Simulation summary

With optB88-vdW//rev-vdW-DF2, we obtain for the reaction N2O* → NO* + N* on Mo(110) precovered with 10.7 O per nm² (1.12 nm² cell) (remark: the same calculation in rev-vdW-DF2 missed its lab check on clean surfaces' barriers; the layer rearranges into a higher form than its reference, and a lower one may exist; an adsorbed state may be short-lived; it may split as it lands; the layer has a lower arrangement that the search missed; the barrier may be far too high, as the path may not begin at the reactant's lowest pose; the barrier may be far too high, as the top wasn't joined to the reactant; no saddle, as the path falls straight to the products) an energy of the proposed path's top above the adsorbed reactant of 0.62 eV.